crystal	system	method	remark	¹⁷O quadrupole coupling constant (C_Q) [MHz]
underdense amorphous InGaZnO4 of density 4.75 g/cm³	O atom (bonded to 2 In and 1 Ga; to 2 In, 1 Ga and 1 Zn without the defect; 3.26 Å from the defect) at interstitial H (charge -1; as a hydroxyl; nearest metals Zn at 2.3 Å, Ga at 2.3 Å, In at 2.6 Å, In at 2.8 Å and In at 2.8 Å)	LAK on r2SCAN geometries	such values missed their lab check; a learned potential made the glass; it may ionize in a larger cell; metals trap two of the electrons, and in HSE06 such forms are almost never as stable as charge +1; includes a lasting rearrangement of the glass; the sign means little, as η is near 1	-4.36